Q: What does r2SCAN+rVV10 give for monoclinic C$_{14}$H$_{14}$CoN$_8$O$_2$ in P2$_1$/c?
A: The average QTAIM charge of Co is 1.37 e, the average QTAIM charge of C is 0.28 e, the average QTAIM charge of O is -1.19 e, the average QTAIM charge of N is -0.52 e and the average QTAIM charge of H is 0.08 e.